r2SCAN+D3(BJ)-ATM run on KNa2SbS2Se2 [Fmm2] finished: average high-frequency dielectric constant = 4.435, isotropically averaged refractive index n(λ → ∞) = 2.106
r2SCAN+D3(BJ)-ATM run on Cu2AgFrTe2 [C2/m] finished: average high-frequency dielectric constant = 5.447, isotropically averaged refractive index n(λ → ∞) = 2.334
r2SCAN+D3(BJ) run on Ga2AlAsO7 [Cm] finished: average high-frequency dielectric constant = 3.283, isotropically averaged refractive index n(λ → ∞) = 1.812
PBEsol run on ordered Cs0.5Rb0.5LiZnO2 [C222] finished: average high-frequency dielectric constant = 3.774, isotropically averaged refractive index n(λ → ∞) = 1.943
PBEsol run on HfTiO4 [I-4m2] finished: average high-frequency dielectric constant = 5.421, isotropically averaged refractive index n(λ → ∞) = 2.328, extraordinary minus ordinary refractive index = -0.143 [experiment: HfTiO4 (orthorhombic, Pbcn): refractive index 2.2 (film, at 550 nm, annealed, XPS Hf:Ti 0.38:0.62)]
PBEsol run on CdAgKSe2 [P2/c] finished: average high-frequency dielectric constant = 5.660, isotropically averaged refractive index n(λ → ∞) = 2.379
LDA+U run on MgRb2Cl2Br2 [I4/mmm] finished: average high-frequency dielectric constant = 2.866, isotropically averaged refractive index n(λ → ∞) = 1.693, extraordinary minus ordinary refractive index = 0.006
BLYP run on ZrBaN2 [P4/nmm], at 4 GPa (remark: doubtful) finished: average high-frequency dielectric constant = 7.333, isotropically averaged refractive index n(λ → ∞) = 2.708
r²SCAN run on Au2Sr2SSeF2 [P4mm] (remark: doubtful) finished: average high-frequency dielectric constant = 6.236, isotropically averaged refractive index n(λ → ∞) = 2.497
r2SCAN+D3(BJ)-ATM run on Mg5CaP4 [P-3m1], +2.4% biaxial strain in the (0001) plane, other dimensions held finished: average high-frequency dielectric constant = 7.478, isotropically averaged refractive index n(λ → ∞) = 2.735, extraordinary minus ordinary refractive index = 0.058
PBEsol run on MgCa7SeSTe6 [Pm] finished: average high-frequency dielectric constant = 4.999, isotropically averaged refractive index n(λ → ∞) = 2.236
r²SCAN run on In2Sc3La2N7 [R3m] (remark: doubtful) finished: average high-frequency dielectric constant = 9.474, isotropically averaged refractive index n(λ → ∞) = 3.078
HLE16 run on CdNaPO4 [I-4], +3% biaxial strain in the (100) plane, other dimensions held finished: average high-frequency dielectric constant = 2.122, isotropically averaged refractive index n(λ → ∞) = 1.457
AM05 run on TlRb2SbO4 [Imm2] finished: average high-frequency dielectric constant = 3.540, isotropically averaged refractive index n(λ → ∞) = 1.881
PBEsol run on InBaP [P3m1] (remark: doubtful) finished: average high-frequency dielectric constant = 15.13, isotropically averaged refractive index n(λ → ∞) = 3.890
PBEsol run on Cs2Sr2SbAs [P4mm] (remark: doubtful) finished: average high-frequency dielectric constant = 6.415, average κ_L at 300 K = 0.645 W/m-K, in-plane (⊥ c) lattice thermal conductivity at 300 K = 0.748 W/m-K, κ_L along the c axis at 300 K = 0.439 W/m-K, average lattice thermal conductivity of the isotopically pure crystal at 300 K = 0.646 W/m-K, isotropically averaged refractive index n(λ → ∞) = 2.533